Computed values

When Mg in Al at 245 °C is calculated with DFT-PBEsol, the exchange barrier is 0.441 eV, the solute's relaxation volume is 4.80 Å³ and the attempt frequency is 5.43 THz.
We ran VASP (PBE) on bismuth in silver at −0.5 GPa and 415 °C (remark: positive pressure is hydrostatic tension) and found that its exchange barrier is 0.359 eV, its attempt frequency is 1.73 THz, its activation energy of the solute's diffusion is 1.23 eV and its log10 of the solute's D in cm²/s is -11.03.
When zirconium in copper at −0.5 GPa and 800 °C is calculated with VASP (PBE) (remark: positive pressure is hydrostatic tension), the exchange barrier is 0.151 eV, the solute's relaxation volume is 12.9 Å³ and the attempt frequency is 4.63 THz.